Compound & Space group & System & Theory & Quadrupole coupling eQVzz/h of ⁶⁹Ga [MHz] & Net spin on the atom (in its Voronoi cell) [electrons] \\
\hline
wurtzite gallium nitride & P6$_{3}$mc, #186 & arsenic-for-nitrogen substitution neighboring a boron-for-gallium substitution, charge +1, spin 1/2, about Cs symmetry, nucleus: Ga with 4 N at 1.95 to 2.10 Å, 3.12 Å from the atom with the most spin & DD-PBE0 on HSE06 geometries & 21.1 & 0.000 \\